Computed values

Crystal  Symmetry  Theory  Enthalpy of formation [eV/atom]
GaSb$_3$N$_4$  P$\bar{4}$3m, No. 215  DFT (PBE)  0.8